1. hydroxylated MgO(111), with 13.1 bridging OH per nm², O atom (in CH3O3S; bonded to S; accepting an H bond from O; one of 2 alike) of the adsorbed product of the step OH* + MeSO3H → O3SMe* + H2O, coverage 1.09 per nm²: r2SCAN on r2SCAN+rVV10 geometries (remark: the product may have lower forms) atoms-in-molecules (AIM) charge on O in the ground state -1.36 e, O Bader charge (core-hole state, incl. hole charge) -0.75 e, screening electrons gained by the adsorbate with the core hole (Bader count, which overstates charge transfer) 0.11
2. alpha-quartz SiO2 (P3221), interstitial O neighboring a Zr-on-Si substitution (O(i)–Zr(Si)), charge 0, atom: O with 1 O at 1.52 Å and 1 Zr at 2.04 Å, part of the defect: DFT-r2SCAN QTAIM atomic charge of O in the ground state -0.61 e, Bader charge difference Δq of O (defective minus pristine crystal) 1.01 e
3. InGaZnO4 (P2/m), F interstitial neighboring a W-on-In substitution (F(i)–W(In)), row-type Ga/Zn order, net charge +2, at the In position surrounded by 6 O between 2.17 and 2.23 Å away: DFT-r2SCAN Bader partial charge q on one oxygen atom lying 2.8 Å from the defect center -1.27 e, Bader partial charge q on one oxygen atom lying 2.9 Å from the defect center -1.28 e, Bader partial charge q on one oxygen atom lying 3.1 Å from the defect center -1.25 e, O Bader charge averaged over 2 atoms located 3.4 Å from the center of the defect -1.29 e, Bader partial charge q on one indium atom lying 3.7 Å from the defect center 1.94 e, O Bader charge averaged over 3 atoms located 3.8 Å from the center of the defect -1.26 e
4. Ru(0001)-p(2×2)-O (θ = 1/4, hcp sites), O atom (bonded to H and C; donating 2 H bonds to O) of intact adsorbed acetylacetone (enol), at a coverage of 0.99/nm²: r2SCAN on r2SCAN+rVV10 geometries atoms-in-molecules (AIM) charge on O in the ground state -1.21 e, O Bader charge (core-hole state, incl. hole charge) -0.82 e, screening electrons gained by the adsorbate with the core hole (Bader count, which overstates charge transfer) 0.69
5. HfO2(-111) (monoclinic, clean surface), surface O atom (bonded to 3 Hf; 1.0 Å below the surface's top heavy atom; one of 6 alike): r2SCAN on r2SCAN+rVV10 geometries atoms-in-molecules (AIM) charge on O in the ground state -1.31 e, O Bader charge (core-hole state, incl. hole charge) -0.79 e, spread of the O 1s initial-state shifts across like atoms (highest minus lowest) 0.24 eV
6. amorphous Al2O3 between TiN(001) electrodes with 5.2 more O per nm², O atom (bonded to 3 Al at 1.75 to 1.97 Å; 5.5 Å into the amorphous Al2O3 from the electrode's outer plane) in a stack: DFT-r2SCAN (remark: one small model of the interface; the stack has a lower, rebuilt form) oxygen net charge from Bader partitioning of the ground-state density -1.73 e, number of screening electrons drawn onto the core-hole atom in states within roughly 1 eV of the Fermi energy 0.00
7. Mo(110)/a-Al2O3/Mo(110) MIM structure with 6.2 added oxygen atoms per nm², O atom (bonded to 1 Si at 1.64 Å and 2 Al at 1.82 to 1.95 Å; bonded to the added Si; 3.9 Å into the amorphous Al2O3 from the electrode's outer plane) at Si on Al's site (2.9 Å into the amorphous Al2O3 from the electrode's outer plane) in a stack: DFT-r2SCAN (remark: one small model of the interface; the stack has a lower, rebuilt form; includes a wider rearrangement of the stack) oxygen net charge from Bader partitioning of the ground-state density -1.72 e, number of screening electrons drawn onto the core-hole atom in states within roughly 1 eV of the Fermi energy 0.00
8. MIM structure with a monoclinic HfO2(001) dielectric and TiN(111) electrodes, O atom (bonded to 2 Hf at 2.11 to 2.36 Å and 3 Ti at 2.12 to 2.38 Å; 1.4 Å outside the electrode's outer plane) in a stack: DFT-r2SCAN (remark: one small model of the interface) oxygen net charge from Bader partitioning of the ground-state density -1.48 e
9. hydroxylated monoclinic ZrO2(-111) surface (4.5 bridging OH/nm²), surface O atom (bonded to 3 Zr, and to Si of the adsorbate; 0.8 Å below the adsorbate-free surface's top heavy atom) beside reacted SiHCl3 (split into Cl2HSi (on O and Zr) and Cl (on Zr)), at a coverage of 0.75/nm²: r2SCAN on r2SCAN+rVV10 geometries (remark: other products may be lower) atoms-in-molecules (AIM) charge on O in the ground state -1.50 e, O Bader charge (core-hole state, incl. hole charge) -0.91 e
10. HfZrO4 (Pc), H interstitial neighboring an Al-on-Zr substitution (H(i)–Al(Zr)), polar orthorhombic phase, Hf and Zr in alternate (001) planes, charge 0, atom: O with 2 Hf at 2.04 to 2.15 Å and 1 Zr at 2.05 Å, 1.8 Å from the defect: DFT-r2SCAN QTAIM atomic charge of O in the ground state -1.29 e, Bader charge difference Δq of O (defective minus pristine crystal) 0.05 e
11. bare alpha-Al2O3 (0001), O atom (in CHO2; bonded to C, and to Al of the surface) of reacted HCOOH (split into CHO2 (on Al) and H (on O)), at a coverage of 0.73/nm²: r2SCAN on r2SCAN+rVV10 geometries (remark: other products may be lower) atoms-in-molecules (AIM) charge on O in the ground state -1.35 e, O Bader charge (core-hole state, incl. hole charge) -0.75 e, screening electrons gained by the adsorbate with the core hole (Bader count, which overstates charge transfer) 0.12
12. orthorhombic Hf0.5Zr0.5O2 MIM structure with W(001) electrodes, O atom (bonded to 1 W at 2.00 Å and 3 Zr at 2.12 to 2.44 Å; 1.9 Å into the orthorhombic Hf0.5Zr0.5O2 from the electrode's outer plane that the polarization points away from) in a stack: DFT-r2SCAN (remark: one small model of the interface) oxygen net charge from Bader partitioning of the ground-state density -1.35 e, number of screening electrons drawn onto the core-hole atom in states within roughly 1 eV of the Fermi energy -0.01
13. cubic In2O3, interstitial O (O(i)), charge 0, atom: O with 1 O at 1.50 Å and 2 In at 2.09 to 2.16 Å, part of the defect: DFT-r2SCAN QTAIM atomic charge of O in the ground state -0.69 e, Bader charge difference Δq of O (defective minus pristine crystal) 0.60 e
14. silicon (100) surface in the 2×1 reconstruction with one chlorine atom bonded to each dimer atom, O atom (in Cl2MoO2; bonded to Mo, and to Si of the surface) of reacted MoO2Cl2 (turned into Cl3MoO2 (with Cl from the slab, on Si)), at a coverage of 0.85/nm²: r2SCAN on r2SCAN+rVV10 geometries (remark: other products may be lower; less sure, as electrons probably drifted into a level that the hole pulls down) O Bader charge (core-hole state, incl. hole charge) -0.84 e, screening electrons gained by the adsorbate with the core hole (Bader count, which overstates charge transfer) 0.45
15. single O atom inserted into amorphous Ta36Si14N50, in one cell, at the highest saddle of the easiest endless path, with nearby atoms Si 1.80, Si 1.86, Ta 2.11, Ta 2.17 Å away: DFT-r2SCAN (remark: a learned potential made the glass) QTAIM charge on O -1.63 e, approximate V̄_O per atom 4.7 Å³, largest single-atom displacement in the host matrix (species: Ta) 0.54 Å
16. TiN(111)–orthorhombic Hf0.5Zr0.5O2–TiN(111) sandwich structure with its oxygen content raised by 5.6 atoms/nm², O atom (bonded to 3 Ti at 2.03 to 2.64 Å and 2 Hf at 2.14 to 2.27 Å; 2.3 Å from the defect's centre; 1.5 Å into the orthorhombic Hf0.5Zr0.5O2 from the electrode's outer plane that the polarization points towards) at F on O's site (2.0 Å into the orthorhombic Hf0.5Zr0.5O2 from the electrode's outer plane that the polarization points towards) in a stack: DFT-r2SCAN (remark: one small model of the interface; the oxide has a head-to-head domain wall) oxygen net charge from Bader partitioning of the ground-state density -1.40 e, number of screening electrons drawn onto the core-hole atom in states within roughly 1 eV of the Fermi energy -0.01
17. a-Si3N4 with 4.3 NH2/nm² and 4.3 NH/nm², O atom (in CO; bonded to C) of reacted CO (inserted into a surface Si-N bond), at a coverage of 0.86/nm²: r2SCAN on r2SCAN+rVV10 geometries (remark: one small patch, and a learned potential made the glass; the surface is metastable, as it has a lower form; other products may be lower) atoms-in-molecules (AIM) charge on O in the ground state -1.22 e, O Bader charge (core-hole state, incl. hole charge) -0.70 e, screening electrons gained by the adsorbate with the core hole (Bader count, which overstates charge transfer) 0.48
18. clean h-La2O3(0001) surface, surface O atom (bonded to 2 La, and to Hf of the adsorbate; 0.9 Å above the adsorbate-free surface's top heavy atom) beside the adsorbed product of the step HfCl4 → HfCl3* + Cl*, at a coverage of 0.83/nm²: r2SCAN on r2SCAN+rVV10 geometries (remark: the product may have lower forms; a little less sure, as it converged slowly) O Bader charge (core-hole state, incl. hole charge) -0.78 e
19. bixbyite Y2O3, interstitial O neighboring interstitial O (O(i)–O(i)), charge state 0: DFT-r2SCAN Bader partial charge q on one oxygen atom lying 4.2 Å from the defect center -1.45 e, Bader partial charge q on one oxygen atom lying 4.3 Å from the defect center -1.46 e
20. bare NiSi(010), in the setting Pnma, whose b is the shortest axis, O atom (bonded to N, and to Si of the surface) of intact adsorbed N2O, coverage 0.89 per nm²: r2SCAN on r2SCAN+rVV10 geometries (remark: the thin slab distorts; the surface is metastable, as it has a lower form; at best metastable, as a reacted form is lower; a bond of the surface opens) atoms-in-molecules (AIM) charge on O in the ground state -0.97 e, O Bader charge (core-hole state, incl. hole charge) -0.63 e, screening electrons gained by the adsorbate with the core hole (Bader count, which overstates charge transfer) 0.65
21. β-Ga2O3 (C2/m), interstitial H next to interstitial O, charge +1, on the O site with 3 Ga at 1.84 to 1.94 Å, atom: O with 1 H at 1.02 Å, 3 Ga at 1.95 to 2.11 Å and 1 O at 2.39 Å, 1.0 Å from the defect: DFT-r2SCAN QTAIM atomic charge of O in the ground state -1.33 e, Bader charge difference Δq of O (defective minus pristine crystal) -0.03 e
22. gaseous propionic acid (EtCOOH), O atom (bonded to C), isolated molecule: r2SCAN on r2SCAN+rVV10 geometries atoms-in-molecules (AIM) charge on O in the ground state -1.20 e, O Bader charge (core-hole state, incl. hole charge) -0.66 e
23. (0001) surface of 4H-SiC with every top-layer Si atom terminated by a single OH, surface O atom (bonded to H and Si, and to Hf of the adsorbate; donating an H bond to O; level with the adsorbate-free surface's top heavy atom; one of 3 alike) beside intact adsorbed Hf(OMe)4, at a coverage of 1.02/nm²: r2SCAN on r2SCAN+rVV10 geometries (remark: an idealized termination) atoms-in-molecules (AIM) charge on O in the ground state -1.50 e, O Bader charge (core-hole state, incl. hole charge) -0.92 e, spread of the O 1s initial-state shifts across like atoms (highest minus lowest) 0.19 eV
24. Si2N2O (Cmc21), O antisite on the N site neighboring a F-on-O substitution (O(N)–F(O)), charge -2, atom: O with 2 Si at 1.60 to 1.76 Å, 2.4 Å from the defect: DFT-r2SCAN QTAIM atomic charge of O in the ground state -1.61 e, Bader charge difference Δq of O (defective minus pristine crystal) 0.03 e